{"compound": "a-HfO₂ with OH coverage of 6.7 nm⁻²", "system": "I atom (bonded to C, and to Hf of the surface) of intact adsorbed EtI, coverage 0.84 per nm²", "method": "HSE06 ΔSCF on r2SCAN+rVV10 geometries", "remark": "not checked against measurements; one small patch, and a learned potential made the glass", "core-level I 3d5/2 binding-energy shift (relative to I bonded to C in gaseous EtI) [eV]": -0.95}
{"compound": "bare Si(100) p(2×2) surface with tilted dimers", "system": "I atom (bonded to Si; one of 3 alike) of intact adsorbed SiI4, coverage 0.85 per nm²", "method": "r2SCAN ΔSCF on r2SCAN+rVV10 geometries", "remark": "not checked against measurements; at best metastable, as a reacted form is lower; less sure, as electrons probably drifted into a level that the hole pulls down", "I 3d5/2 binding energy minus that of I bonded to Si in gaseous SiI₄ [eV]": -1.21, "I 3d5/2 core-level shift minus its initial-state part, relative to I bonded to Si in gas-phase SiI₄ [eV]": -1.90}
{"compound": "p(2×2)-O/Ir(111) (0.25 ML, fcc hollow)", "system": "I atom (bonded to Hf, and to 3 Ir of the surface) of intact adsorbed HfI4, coverage 0.98 per nm²", "method": "RPBE ΔSCF on r2SCAN+rVV10 geometries", "remark": "not checked against measurements; partly dissociated, with a bond stretched by over 18%; at best metastable, as a reacted form is lower; a bond of the surface opens", "I 3d5/2 core-level shift (CLS) from I bound to Hf in gas-phase HfI₄ after conversion to the vacuum scale by adding the adsorbate-free surface's work function [eV]": -1.00}
{"compound": "α-quartz SiO₂(0001) with a geminal silanol density of 9.7 nm⁻²", "system": "I atom (bonded to Hf; one of 4 alike) of intact adsorbed HfI4, coverage 0.70 per nm²", "method": "HSE06 ΔSCF on r2SCAN+rVV10 geometries", "remark": "not checked against measurements", "I 3d5/2 binding energy minus that of I bonded to Hf in gaseous HfI₄ [eV]": -1.15}